First-principles data

Task: estimate the DFT (PBEsol) result for the band of the skeletal bend at C bonded to three C and Hf (mixed with the C-C stretch of CH3 bonded to C; the higher in wavenumber of 2 such; 2 modes per cell) at the reacting site after the step O-H* + Hf(MeCp)2Me(OMe) → O-Hf(MeCp)Me(OMe)* + MeCpH on α-cristobalite SiO2(101) slab bearing 4.9 single silanols (≡Si-OH) per square nanometer of surface (cell area 1.6 nm²) (remark: such values missed their lab check in r2SCAN+rVV10; the product may have lower forms).
Answer: intensity-weighted centroid of the harmonic frequencies 626 cm⁻¹